PBE+D3(BJ) run on rhombohedral BiSbI6 (R3) (remark: without LO-TO splitting) finished: top zone-centre optical mode = 156 cm-1